[r²SCAN+rVV10] bare Ti(0001) surface, surface Ti atom (bonded to H and 9 Ti, and to N of the adsorbate; 0.1 Å above the adsorbate-free surface's top heavy atom) beside the adsorbed product of the step N2H4 → NHNH2* + H* (N2H4 dissociates at a bond to H), coverage 0.84 × 10¹⁴ cm⁻² (remark: the product may have lower forms): bond length d(Ti-H) = 1.98 Å, Ti-Ti bond length (min) = 2.80 Å, Ti-Ti bond length (max) = 3.01 Å, d(Ti–N_ads) = 2.15 Å
[r²SCAN+rVV10] bare C54-TiSi2(001), surface Ti atom (bonded to H and 8 Si, and to B of the adsorbate; level with the adsorbate-free surface's top heavy atom) beside intact adsorbed BH3, coverage 0.64 per nm² (remark: the thin slab distorts; the surface is metastable, as it has a lower form; a bond of the surface opens): bond length d(Ti-H) = 2.09 Å, shortest Ti–Si bond = 2.53 Å, length of the longest titanium–silicon bond = 2.98 Å, d(Ti–B_ads) = 2.75 Å